titanium tribromide, 2D form
functional: PBE
density of states within about 0.2 eV of the Fermi level: 0.463 states/eV per atom
spin polarisation near the Fermi level: 99.94 %
largest spin moment on one atom: 0.741 μB

Nb-W-Mo compound Nb₂WMo₂ (#12)
functional: PW91
density of states within about 0.2 eV of the Fermi level: 0.538 states/eV per atom

LaIr2 (Fd-3m)
functional: PBE
remark: doubtful
density of states within about 0.2 eV of the Fermi level: 0.552 states/eV per atom

Fe2Co4PbSi (R-3m)
functional: LDA
density of states within about 0.2 eV of the Fermi level: 0.683 states/eV per atom
spin polarisation near the Fermi level: -23.87 %
largest spin moment on one atom: 2.612 μB